{"compound": "Zn5S3F4", "space_group": "P21212, #18", "method": "r2SCAN+rVV10", "shear modulus G [GPa]": 33, "modulus of elasticity in tension [GPa]": 89}
{"compound": "Hg2Ca2N", "space_group": "R-3m, #166", "method": "r2SCAN+rVV10", "cell volume per atom [Å³/atom]": 22}